[DFT-r2SCAN] Sr-Ni compound Sr₂Ni₇ [R-3m, rhombohedral]: average net Bader charge per Sr atom = 1.24 e, average net Bader charge per Ni atom = -0.35 e
[DFT-r2SCAN] SrPdCuSbAs [P4/nmm, tetragonal]: average net Bader charge per Sr atom = 1.43 e, average net Bader charge per Pd atom = -0.50 e, average net Bader charge per Cu atom = -0.06 e, average net Bader charge per Sb atom = -0.60 e, average net Bader charge per As atom = -0.27 e
[r2SCAN+rVV10] cesium neptunium selenide (CsNp₂Se₆) [C2/m, monoclinic]: average net Bader charge per Cs atom = 0.81 e, average net Bader charge per Np atom = 1.83 e, average net Bader charge per Se atom = -0.75 e
[r2SCAN+rVV10] Rb₃NbPo₂Se₂ [Fmm2, orthorhombic]: average net Bader charge per Rb atom = 0.79 e, average net Bader charge per Nb atom = 1.51 e, average net Bader charge per Po atom = -0.95 e, average net Bader charge per Se atom = -0.99 e